Simulation summary

r2SCAN meta-GGA gives orthorhombic Ni₂Si a rigidity modulus of 73 GPa and a Young's modulus of 197 GPa. Experimentally, it has a Young's modulus of 160.88 GPa.
r2SCAN meta-GGA gives the yttrium silicide Y₈Si₁₁ (space group P-6m2) a rigidity modulus of 16 GPa and a Young's modulus of 45 GPa.
r2SCAN meta-GGA gives tri-alpha-PbO2-type ZnTa₂O₆ a rigidity modulus of 74 GPa and a Young's modulus of 193 GPa.
r2SCAN meta-GGA predicts that the bismuth niobium tungsten oxide Bi₃Nb₁₂WO₃₆ (space group P1) has a rigidity modulus of 61 GPa and a Young's modulus of 146 GPa.
GGA-PBEsol predicts that the hafnium niobium carbide Hf₂NbC₂ (space group C2/c) has a rigidity modulus of 131 GPa and a Young's modulus of 322 GPa.
r2SCAN meta-GGA predicts that TiMn₂Al₅ intermetallic (space group P4/mmm) has a rigidity modulus of 52 GPa and a Young's modulus of 134 GPa.
r²SCAN+rVV10 predicts that Sb2S3 (space group P21/c) has a rigidity modulus of 14 GPa and a Young's modulus of 34 GPa.
r2SCAN meta-GGA predicts that Sc11Ge10 (space group I4/mmm) has a rigidity modulus of 57 GPa and a Young's modulus of 142 GPa.
r2SCAN meta-GGA gives Sr₂Pt₃Ga₅ intermetallic (space group Ibam) a rigidity modulus of 40 GPa and a Young's modulus of 106 GPa.
r2SCAN meta-GGA gives Ca₁₆AuSi₇O₃₂ (space group Cm) a rigidity modulus of 47 GPa and a Young's modulus of 120 GPa.
r2SCAN meta-GGA gives BaGeF₆ (space group R-3m) a rigidity modulus of 28 GPa and a Young's modulus of 72 GPa.
r²SCAN+rVV10 predicts that the indium selenide In₆Se₇ (space group P2₁/m) has a rigidity modulus of 21 GPa and a Young's modulus of 55 GPa.
r2SCAN meta-GGA predicts that UPt₃ intermetallic (space group P6₃/mmc) has a rigidity modulus of 42 GPa and a Young's modulus of 119 GPa.
r²SCAN+U predicts that ilmenite-type CdGeO₃ has a rigidity modulus of 61 GPa and a Young's modulus of 163 GPa.
r2SCAN meta-GGA predicts that Ti₆CN₅ (space group C2/m) has a rigidity modulus of 205 GPa and a Young's modulus of 497 GPa.
r2SCAN meta-GGA predicts that Mg(NO₃)₂ (space group Pa-3) has a rigidity modulus of 13 GPa and a Young's modulus of 36 GPa.